Calculated properties

- Zr2OsCo3 in R-3m: MACE-MPA-0 (machine-learned potential) V/N 14.7 Å^3/atom
- eta carbide (Fe2C), spin-polarized, FM: DFT-PBEsol V/N 9.1 Å^3/atom
- hexagonal Ag2 Sc1 in P6/mmm, No. 191, at a pressure of 3 GPa: DFT-r2SCAN density of states within about 0.2 eV of the Fermi energy 0.844 states/eV per atom, mean magnitude of the group velocity on the Fermi surface 4.309 10⁵ m/s
- monoclinic Al6 As5 P1 in Pm, No. 6, -4.5% biaxial strain parallel to (001): rSCAN electron effective mass m* 0.30 m₀
- tetragonal Ge1 Si2 Sn1 in P-4m2, No. 115, -0.5% biaxial strain parallel to (110): WC (remark: doubtful: the gap is so narrow that the bands may be crossed or inverted) computed energy gap 0.08 eV
- monoclinic S1 Se7 W4 in Cm, No. 8, -1% biaxial strain parallel to (001): GFN1-xTB (tight binding) computed energy gap 1.27 eV
- anti-Ruddlesden-Popper Ba4Sb2O in I4/mmm, No. 139, +3% uniaxial deformation along [110]: PBE+D3(BJ) energy difference ΔE with respect to the unstrained lattice 6.366 meV/atom, tension-positive uniaxial stress 1.865 GPa
- orthorhombic mercuric oxide, under +2.25% shear between [001] and [100]: PBE+D3 hole effective mass (harmonic mean over directions) 1.298 m₀, energy difference ΔE with respect to the unstrained lattice 0.246 meV/atom, stress in shear 0.197 GPa